Computed values

At the HSE06 ΔSCF on r2SCAN geometries level, a Ga atom (with a share of the trapped electrons; neighbours O at 1.89, 1.89 and 1.91 Å; nearest metal In at 2.73 Å; 1.66 Å from the defect) at an O vacancy (charge 0; the missing O was bonded to 2 In and 1 Ga; nearest metals In at 1.5 Å, Ga at 1.7 Å, In at 2.5 Å, Zn at 3.2 Å and In at 3.5 Å) in low-density a-InGaZnO4 (ρ = 5.53 g/cm³) (remark: not checked against measurements; a learned potential made the glass) shows an EB(Ga 2p) − ⟨EB(Ga 2p, defect-free film)⟩ of -0.33 eV.